DFT results

Compound	Case	Method	Remark	Result
Ga-P scission intermediate (GaP model cluster: Ga(OH)2(H2O)-PH2, etching species: OH⁻, solvent: water)	2 further explicit waters, etchant at 1 mol/L, hydrolysis; at this point: with the bond broken and no new group other than water on the metal	ωB97M-V/SMD//B3LYP-D4	-	Ga–P(leaving group) Wiberg bond index 0.03; IAO charge on the central Ga atom 1.36 e; intrinsic atomic orbital (IAO) charge of the departing phosphorus -0.65 e
dissociation of SiH3N(C(CH3)(NCH3))(CH3)* into Me-amd* and SiH3* on the Si-terminated (011) surface of MnP-type RhSi (axes b < a < c)	Me-amd: N,N'-dimethylacetamidinate	r2SCAN+rVV10//rev-vdW-DF2	the same calculation in rev-vdW-DF2 missed its lab check; a lower path, on which other bonds change too, may exist; it probably has a faster way to split; only an estimate, as no saddle converged	Ea from the adsorbed reactant 0.62 eV; transition-state energy relative to the gas-phase reactant -1.25 eV
surface reaction CHCC_ads → CHC_ads + C_ads over Ir(211)	-	rev-vdW-DF2	not checked against measurements	ΔrE for separately adsorbed species -0.69 eV
CHCNH2 adsorbed on the Ni/Si termination of NiSi(111)	-	rev-vdW-DF2	-	ΔZPE_ads 0.12 eV; adsorbate net charge from Bader charge analysis -1.39 e; ΔWF on adsorption, 1.16 nm² per adsorbate -1.17 eV; highest harmonic wavenumber of the adsorbate 3526 cm^-1
amorphous InGaZnO4 (a-InGaZnO4)	H atom (neighbours Ga at 1.59 Å (which has 3 O), Zn at 1.84 Å (4 O); nearest O at 2.50 and 2.75 Å) at an O vacancy holding one H (charge 0; as H on metal; the missing O was bonded to 1 In, 1 Ga and 1 Zn; nearest metals Ga at 1.8 Å, Zn at 2.1 Å, In at 2.5 Å, Zn at 2.7 Å and Zn at 3.2 Å)	r²SCAN	a learned potential made the glass; it may ionize in a larger cell; this form is never the stable one in HSE06	integrated s spin density within the atom's PAW sphere 0.004 electrons
gas-phase dissociative ionization e⁻ + SiH3CH2SiH2Me → SiH2Me + CH2SiH3⁺ (rearranged) + 2 e⁻	parent molecule: 1,3-disilabutane	B2GP-PLYP-D3(BJ)//ωB97X-D3(BJ)	not checked against measurements	thermochemical threshold at 0 K 10.65 eV
β-Si3N4 (0001) surface with NH2 and NH densities of 6.0 and 6.0 nm⁻², respectively	reaction N-H* + SiCl4 → N-SiCl3* + HCl (first ligand exchange), surface supercell of 1.50 nm²	r2SCAN+rVV10	not checked against measurements	adsorption energy of the reactant before it reacts (negative values mean binding) -0.43 eV; energy change on going from the separated reactants to the separated products -0.32 eV; product-complex energy relative to the separated reactants (products adsorbed, not yet desorbed) -0.27 eV; energy cost of desorbing the gaseous product from the surface -0.05 eV
interstitial H in amorphous Ga-Zn oxide (Ga:Zn = 1:5)	-	r²SCAN	a learned potential made the glass; the activation energy is too high, to judge by measurements	σEm,LR over samples, from the deepest site, q = +1 0.17 eV